Simulation summary

compound  system  theory  remark  result
β-Si3N4(0001) (initially 6.0 F/nm² + 6.0 NH/nm²) after 4.0 (N → 3 F) exchanges per nm²  reaction N(surface) + 3/2 F2(g) → 3 F(surface) + 1/2 N2(g), 1.50 nm² supercell  RPBE//r2SCAN+rVV10  not checked against measurements; a rebuilt layer, which a real surface needn't reach  coverage-averaged reaction energy, 0 → this coverage -9.89 eV
atomic sulfur on Mo(110)  most favorable site, 1.8 S atoms nm⁻²  r2SCAN+rVV10 on rescaled rev-vdW-DF2 geometries  the same calculation in rev-vdW-DF2 missed its lab check on pure metals  S adsorption energy E_ads referenced to gas-phase H2S minus H2 (negative values are exothermic) -3.24 eV
Cl-terminated Ge(110)  reaction P(SiH3)3(g) + Cl* → P(SiH3)2* + SiH3Cl(g) (exchange with a surface group; the two bonds swap partners) at a surface Ge atom, 1.36 nm² supercell  ωB97M-V//r2SCAN+rVV10  not checked against measurements; includes a rearrangement after desorption; includes the strain of a crowded layer  energy required to desorb the gaseous product -1.75 eV
gaseous BMe(OMe)  name: methoxo(methyl)boron  ωB97M-V//ωB97X-D3(BJ)  -  RMS radius of the orbital vacated by vertical ionization 1.5 Å